First-principles data

We ran DFT-HSE06 on N_{O} in monoclinic ZrO₂ (charge 0, spin 1/2, on the O site with 3 Zr at a mean 2.09 Å, about C1 symmetry, nucleus: Zr with 6 O at 2.04 to 2.27 Å and 1 N at 2.20 Å, 2.2 Å from the atom with the most spin) (remark: this charge is never the stable one; the isotropic part is numerically unsure by about 3 MHz; the isotropic part lacks core polarization) and found that its ⁹¹Zr isotropic hyperfine coupling constant is 9.71 MHz.
When Al on Hf's site next to a vacancy of O in HfZrO4 (space group Pc) (polar orthorhombic phase, Hf and Zr in alternate (001) planes, charge 0, spin 1/2, on the O site with 2 Hf and 2 Zr at a mean 2.19 Å, about C1 symmetry, nucleus: Zr with 6 O at 2.04 to 2.28 Å, 3.45 Å from the atom with the most spin) is calculated with DD-PBE0 on HSE06 geometries (remark: hardly checked against measurements for such a metal; much of the isotropic part may be the PAW potential's error; the isotropic part is numerically unsure by about 3 MHz; the orbital term is left out, and may be large; the isotropic part lacks core polarization), the ⁹¹Zr isotropic hyperfine coupling constant is -4.56 MHz.